Computed values

the reaction CH3CC* → CH2CC* + H* on Co/Si-terminated CoSi(100)
functional: rev-vdW-DF2
remark: this method missed its lab check
activation barrier from the adsorbed reactant: 0.91 eV

gas-phase dissociative electron attachment e⁻ + MoCl(OEt) → Mo(OEt)⁻ + Cl
functional: B2GP-PLYP-D3(BJ)//ωB97X-D3(BJ)
remark: not checked against measurements
thermochemical threshold energy at 0 K: 3.76 eV

cyclo[CH(SiCl3)CHCHCHCH] adsorbed on Si-terminated tetragonal MoSi2(112)
functional: rev-vdW-DF2
remark: this method missed its lab check on binding energies
harmonic free energy of adsorption at 10 Pa (200 °C): -0.40 eV
harmonic free energy of adsorption at 10 Pa (300 °C): -0.09 eV
harmonic free energy of adsorption at 10 Pa (400 °C): 0.22 eV

a 6-atom Al cluster on bare α-Al2O3(0001), lowest form found, unreacted with the surface
functional: PBEsol
remark: the same calculation in r2SCAN+rVV10 missed its lab check; a cluster changed between flat and heaped in this method; the flat form isn't level
binding energy per atom against isolated adatoms (positive if bound): 0.58 eV
energy to detach one atom as an isolated adatom: 0.76 eV
energy per atom relative to the bulk metal: 0.49 eV
binding energy per atom against free atoms (positive if bound): 3.32 eV
energy to split into adsorbed clusters of 4 and 2 atoms: 1.53 eV
energy to split into adsorbed clusters of 3 and 3 atoms: 1.65 eV

low-density non-crystalline InGaZnO$_4$ (mass density 5.53 g/cm³), O atom (bonded to 1 In, 1 Ga and 2 Zn at 1.91 to 2.23 Å), defect-free, melt-quenched sample 4
functional: r2SCAN
remark: such values missed their lab check; a learned potential made the glass
quadrupole coupling C_Q of ¹⁷O: 1.77 MHz
field-gradient asymmetry η: 0.82

clean Si(100)-p(2×2) surface with asymmetric dimers, C atom (bonded to 3 H and Si; one of 3 alike) of intact adsorbed SiMe3(OMe), surface coverage 0.85 nm⁻²
functional: r2SCAN+rVV10
remark: at best metastable, as a reacted form is lower
bond length C-H: 1.09 Å
bond length C-Si: 1.85 Å
height above the adsorbate-free surface's top heavy atom: 3.0 Å

Al3Zr in I4/mmm, antisite disorder, D023 structure, long-range order parameter 0.74, where 1 is ordered and 0 random, atoms at rest, averaged over directions
functional: r2SCAN + Kubo-Greenwood on PBEsol geometries
remark: not checked against measurements
residual resistivity: 149 μΩ cm

3C-SiC in F-43m, no. 216, B–B defect pair (B$_{Si}$–B$_{Si}$), lowest-energy structure taken separately for each charge
functional: HSE06
remark: not checked against measurements
relaxation volume (charge -1, Fermi level at the valence band top): -10.2 Å³
relaxation volume (charge -1, Fermi level at the conduction band bottom): -9.8 Å³
slope of the formation energy with tensile biaxial strain in the (001) plane (charge -1, Fermi level at the valence band top, minimum over orientations): 181 meV/%
slope of the formation energy with tensile biaxial strain in the (001) plane (charge -1, Fermi level at the valence band top, maximum over orientations): 205 meV/%
slope of the formation energy with tensile strain under uniaxial stress along [110] (charge -1, Fermi level at the valence band top, minimum over orientations): 66 meV/%
slope of the formation energy with tensile strain under uniaxial stress along [110] (charge -1, Fermi level at the valence band top, maximum over orientations): 135 meV/%

cubic BAs, interstitial F, charge state -1, free-carrier scattering neglected
functional: PBEsol (partly with r2SCAN force constants) + T-matrix and Boltzmann transport
remark: the same calculation in r2SCAN missed its lab check on dopants that give free carriers
lattice thermal conductivity at 300 K (1e17 defects/cm³): 1250 W/(m K)
lattice thermal conductivity at 300 K (1e18 defects/cm³): 1170 W/(m K)
lattice thermal conductivity at 300 K (1e19 defects/cm³): 788 W/(m K)
lattice thermal conductivity at 300 K (1e20 defects/cm³): 268 W/(m K)
lattice thermal conductivity at 300 K (1e21 defects/cm³): 87.8 W/(m K)

gaseous ZnMe(nPr), name: methyl(propyl)zinc
functional: ωB97X-D3(BJ)
shortest Zn-C distance (center to ligand): 1.945 Å
longest Zn-C distance (center to ligand): 1.956 Å
C-Zn-C angle: 180 degrees

SiH$_2$F$_2$/Mo(110) adsorption system
functional: rev-vdW-DF2
remark: this method missed its lab check; some starts fell apart, so it may be short-lived
adsorption energy (negative if bound): -2.09 eV
formation energy (against HF(g), SiH4(g) and H2(g)): -4.56 eV

monoclinic HfO$_2$(001) hydroxylated to 7.6 bridged OH groups/nm², C atom (in C9H24HfN3; bonded to 2 H, N and C; one of 3 alike) of the adsorbed product of the step O-H* + Hf(NEtMe)4 → O-Hf(NEtMe)3* + HNEtMe, surface coverage 0.95 nm⁻²
functional: PBEsol ΔSCF on r2SCAN+rVV10 geometries
remark: its lab check passed, but had no case like this; the product may have lower forms
core-level C 1s binding energy (from the vacuum level of the adsorbate-free surface, calibrated to one measured line): 290.36 eV

(0001) LaF$_3$ surface, reaction La* + 3 F* + C2H6(g) → La vacancy + LaF2(C2H5)(g) + HF(g) at a top La atom (originally bonded to 9 F), 1.33 nm² supercell
functional: RPBE//r2SCAN+rVV10
remark: r2SCAN+rVV10 missed its lab check on which materials etch
overall reaction energy per atom removed: 5.84 eV

TiN(111) capped with a complete NH layer in place of the next N layer, reaction N-H* + Ru(EtCp)2 → N-Ru(EtCp)* + EtCpH (Ru(EtCp)2 = bis(ethylcyclopentadienyl)ruthenium), 0.93 nm² supercell, gas pressure 10 Pa
functional: transition-state theory on rev-vdW-DF2//r2SCAN+rVV10
remark: this method missed its lab check on sticking probabilities; a structure isn't fully relaxed; crowded by its periodic images; the path was followed in a higher electronic state
log10 of the net rate per site in s⁻¹, ignoring competing reactions (150 °C): -25.9
log10 of the net rate per site in s⁻¹, ignoring competing reactions (250 °C): -20.9
log10 of the net rate per site in s⁻¹, ignoring competing reactions (350 °C): -17.5
log10 of the net rate per site in s⁻¹, ignoring competing reactions (450 °C): -15.0

bond scission of adsorbed CH$_3$CH(CH$_2$)OH that gives CH$_3$C(CH$_2$)OH* and H* on nickel (111)
functional: r2SCAN+rVV10//rev-vdW-DF2
remark: not checked against measurements
reaction energy (each species adsorbed separately): -0.35 eV

Langmuir–Hinshelwood step NH$_3$* + Cl* → NH$_2$* + HCl* on the (111) surface of Rh precovered with 4.0 Cl per nm², supercell area of 1.01 nm²
functional: rev-vdW-DF2
remark: this method missed its lab check on clean surfaces' barriers; an adsorbed state may be short-lived; only an estimate, as no saddle converged
reverse activation barrier from the separately adsorbed products: 0.22 eV

anatase TiO$_2$:Be,Ta (1 Be and 2 Ta at Ti sites, 16-formula-unit cell), most stable of the configurations tested, unstressed P1 structure, axes as in ideal anatase with a ≤ b, single-domain constant-strain values at 0 K
functional: LDA
remark: the same calculation in r2SCAN+rVV10 missed its lab check; the cell is polar, so this may be a frozen ferroelectric's response
permittivity between fields of ±1 MV/cm (along a): 53.2
polarization induced by 1 MV/cm (along a, in the stiffer sense): 4.62 μC/cm²
energy density stored at 1 MV/cm (along a, in the stiffer sense): 2.30 J/cm³
polarization induced by 1 MV/cm (along a, in the softer sense): 4.63 μC/cm²
energy density stored at 1 MV/cm (along a, in the softer sense): 2.30 J/cm³

SiF3 adsorbed on α-cristobalite SiO2(101) with 4.9 single silanols per nm², coverage 0.61 per nm², reacted: its Si on 1 O, H came loose from the slab, and in the surface 2 O-H bonds opened and 1 O-H bond formed
functional: RPBE-D3//r2SCAN+rVV10
remark: the same calculation in r2SCAN+rVV10 missed its lab check; other products may be lower
reactive adsorption energy from the gas (negative if exothermic): -0.62 eV

perovskite SrTiO3 with 1 Hf for Ti in 4 formula units, (111) film at 0% biaxial strain, space group P1, pseudocubic axes a ≤ b ≤ c, single domain at 0 K and fixed strain
functional: PBEsol
remark: the same calculation in r2SCAN+rVV10 missed its lab check; for one orientation of the dopants; seems to include a switch that may be irreversible; the cell is polar, so this may be a frozen ferroelectric's response; r2SCAN+rVV10 missed a lab check of how strain shifts anatase's soft mode; omits the quantum motion that keeps real SrTiO3 non-polar
polarization induced by 1 MV/cm (normal to the film, in the softer sense): 23.73 μC/cm²
energy density stored at 1 MV/cm (normal to the film, in the softer sense): 6.66 J/cm³

Ru(0001)-(2×2) with 0.25 ML of O in hcp sites, O atom (bonded to H and C; donating an H bond to O) of intact adsorbed HCOOH, surface coverage 0.99 nm⁻²
functional: PBEsol ΔSCF on r2SCAN+rVV10 geometries
remark: not checked against measurements
core-level O 1s binding-energy shift (relative to O bonded to H and C in gaseous HCOOH, after adding the adsorbate-free surface's work function): -2.28 eV

amorphous multicomponent oxide with In, Ga and Zn cations in a mole ratio of 2:1:2, O atom (neighbours In at 2.08 Å (which has 5 O), In at 2.11 Å (5 O), In at 2.11 Å (6 O)), melt-quench model no. 2, without defects, 1 eV smearing, energy calibration from the experimental ZnO peak position
functional: r2SCAN with a full core hole
remark: such values missed their lab check; a learned potential made the glass
onset of the O K-edge absorption (where the cross-section reaches 0.25 Mb): 531.23 eV
centroid of the O K-edge absorption (over 528 to 548 eV): 538.24 eV
peak energy of the O K-edge absorption (1st of 2 peaks): 533.2 eV
peak energy of the O K-edge absorption (2nd of 2 peaks): 539.8 eV

cubic diamond (C), substitutional Mn impurity, charge state -1, free-carrier scattering neglected
functional: PBEsol (partly with r2SCAN force constants) + T-matrix and Boltzmann transport
remark: the same calculation in r2SCAN missed its lab check on dopants that give free carriers; rough, as it's largely extrapolated to long waves; from a small supercell, whose images affect the defect strongly
lattice thermal conductivity at 300 K (1e21 defects/cm³): 191 W/(m K)

orthorhombic NiYGe$_2$ in Cmcm, no. 63, crystal structure from r2SCAN, cell edges a, c, b in order of increasing length
functional: r2SCAN + Boltzmann transport with a constant mean free path
remark: this method missed its lab check; a component's sign depends on the scattering that is assumed
ordinary weak-field Hall coefficient at 295 K (negative if electron-like) (field along a): 5.19 ×10⁻¹⁰ m³/C
ordinary weak-field Hall coefficient at 295 K (negative if electron-like) (field along b): 2.18 ×10⁻¹⁰ m³/C
ordinary weak-field Hall coefficient at 295 K (negative if electron-like) (field along c): -0.077 ×10⁻¹⁰ m³/C
ordinary weak-field Hall coefficient at 295 K (negative if electron-like) (averaged over directions): 2.43 ×10⁻¹⁰ m³/C

the reaction CH3* → CH2* + H* on Si-terminated CoSi2(111)
functional: optB88-vdW//rev-vdW-DF2
remark: the same calculation in rev-vdW-DF2 missed its lab check
activation barrier from the adsorbed reactant: 0.83 eV

gas-phase reaction MnCp(C2Me2)(CO)2 → MnCp(CO)2 + butyne, C2Me2: 2-butyne, butyne: 2-butyne
functional: ωB97M-V//PBE0-D3(BJ)
remark: this method missed its lab check; unsure, as CCSD(T) disagrees; a ground state's spin is unsure
bond dissociation enthalpy at 298 K: 108.1 kJ/mol
Gibbs energy of reaction at 298 K and 1 bar: 48 kJ/mol
Gibbs energy of reaction at 500 K and 1 bar: 7 kJ/mol
Gibbs energy of reaction at 700 K and 1 bar: -32 kJ/mol

wurtzite Al$_{0.67}$Sc$_{0.33}$N co-doped with Zn (4.17% of cation sites) and Hf (4.17% of cation sites), zero external stress, random alloy modelled by one Al$_{28}$Sc$_{16}$Hf$_2$Zn$_2$N$_{48}$ SQS
functional: r2SCAN+rVV10
effective coordination number of Al: 4.0
mean bond length of Al: 1.908 Å
effective coordination number of Sc: 4.0
mean bond length of Sc: 2.078 Å
effective coordination number of Hf: 4.0
mean bond length of Hf: 2.052 Å

vacant O site with NH introduced, near the interface of amorphous SiO$_2$ on amorphous InGaZnO$_4$, 3.3 Å into the a-InGaZnO$_4$ from interface 1
functional: HSE06
remark: one site in one model; includes a wider rearrangement of the stack; not checked against measurements
binding energy (positive if bound) relative to a free NH radical (charge +1 before and after): 2.19 eV
binding energy (positive if bound) relative to a free NH radical (charge 0 before and after): 3.91 eV

fcc Ir Σ5 (210)[001] symmetric tilt grain boundary with Mo segregant, dopant on Ir site, 1.21 dopant atoms/nm²
functional: r2SCAN
shortest Mo-Ir distance: 2.59 Å
Bader charge of the Mo solute: 1.23 e
expansion normal to the boundary, relative to the clean one: 0.00 Å

gaseous YH2(NH2), name: amidodihydridoyttrium
functional: ωB97X-D3(BJ)
Y-H distance (center to ligand): 2.014 Å
Y-N distance: 2.119 Å
H-Y-H angle: 122 degrees
H-Y-N angle: 119 degrees

gaseous V(OH)4, name: tetrahydroxovanadium
functional: ωB97X-D3(BJ)
zero-point energy: 1.477 eV

interstitial hydrogen in amorphous indium gallium oxide (In:Ga = 1:2)
functional: HISS
remark: a learned potential made the glass; not checked against measurements
standard deviation over sites of the transition level (+1/-1, counting only the hydride at -1): 0.22 eV

ZnTe, Ta-for-Zn substitution
functional: DD-RSH-CAM
distance from the Ta atom to its nearest neighbour, Zn (charge -1): 2.66 Å
displacement of the Ta atom from the lattice site (charge -1): 0.42 Å
distance from the Ta atom to its nearest neighbour, Zn (charge -2): 2.63 Å
displacement of the Ta atom from the lattice site (charge -2): 0.44 Å